First-principles data

r2SCAN meta-GGA predicts that interstitial C at the Σ3 (111)[1-10] symmetric tilt grain boundary in fluorite NiSi2 (lowest-energy site, one solute atom per 0.88 nm²) has a Bader charge of the C solute of -1.95 e and a Voronoi polyhedral volume of the C solute atom of 12.3 Å³.